{"formula": "KAuTeSe2", "sg": "C2/c", "xc": "PBEsol", "ρ [g/cm3]": 6.030, "average nearest-neighbour interatomic distance [Å]": 2.643, "lattice parameter a [Å]": 6.725, "cell parameter along the b axis [Å]": 11.62, "cell parameter along the c axis [Å]": 7.527, "β (conventional cell) [°]": 102.5}
{"formula": "PbClI", "sg": "C2/m", "xc": "rev-vdW-DF2", "ρ [g/cm3]": 5.510, "average nearest-neighbour interatomic distance [Å]": 3.008, "lattice parameter a [Å]": 14.25, "cell parameter along the b axis [Å]": 4.483, "cell parameter along the c axis [Å]": 7.561, "β (conventional cell) [°]": 112.7}
{"formula": "K3SF", "sg": "Pm-3m", "xc": "r²SCAN", "ρ [g/cm3]": 2.213, "average nearest-neighbour interatomic distance [Å]": 2.717, "lattice parameter a [Å]": 5.018, "average S-site bond length (12 nearest neighbors) [Å]": 3.548}
{"formula": "cesium magnesium silicide Cs2MgSi", "sg": "Cmcm", "xc": "PBEsol", "ρ [g/cm3]": 3.293, "average nearest-neighbour interatomic distance [Å]": 3.229, "lattice parameter a [Å]": 11.53, "cell parameter along the b axis [Å]": 8.472, "cell parameter along the c axis [Å]": 6.573, "average Mg-site bond length (2 nearest neighbors) [Å]": 2.585}